Task: estimate the GW (G0W0 from HSE06) result for Ca2Bi2SbPO8 (Cm).
Answer: theoretical bandgap 3.80 eV